Calculated properties

## alpha-quartz SiO₂(0001) bearing 9.7 geminal silanol groups per square nanometer, N atom (in C8H25N4Zr; bonded to H, 2 C and Zr; donating an H bond to O) of reacted Zr(NMe2)4 (turned into C8H25N4Zr (with H from the slab, on O)), θ = 0.70 nm⁻²
r²SCAN+rVV10 results
remark: other products may be lower
bond length N-H: 1.02 Å
bond length N-C: 1.47 Å
bond length N-Zr: 2.41 Å
hydrogen-bond length from H to its acceptor (donated to O): 2.09 Å
height above the adsorbate-free surface's top heavy atom: 1.9 Å

## β-Si3N4(0001) with 6.0 NH2 and 6.0 NH per nm², surface N atom (bonded to 2 H and Si, and to In of the adsorbate; donating an H bond to N; level with the adsorbate-free surface's top heavy atom) beside intact adsorbed InMe3, coverage 0.67 per nm²
r²SCAN+rVV10 results
bond length N-H: 1.02 Å
bond length N-Si: 1.76 Å
bond length N-In (to the adsorbate): 2.37 Å
hydrogen-bond length from H to its acceptor (donated to N): 2.05 Å